Calculated properties

CoFeO₈W₂ [P2], (001) in-plane biaxial strain of +1%; DFT (PBE); lattice constant a: 4.747 angstrom; lattice constant b: 5.794 angstrom; lattice constant c: 4.933 angstrom; mass density: 7.470 g/cc; nearest-neighbor distance averaged over all atoms: 1.905 angstrom; shortest Co–neighbor distance in the first coordination shell: 2.073 angstrom
EuIn2Al2 [Imm2]; PET-OMat-S (machine-learned potential); cell volume per atom: 25 Å3/atom
In2BAlN4 [Cm]; LAK; CBM effective mass: 0.19 m_e
BiGaPd₃S₂ [R3̄m]; SevenNet-l3i5 (machine-learned potential); cell volume per atom: 19 Å3/atom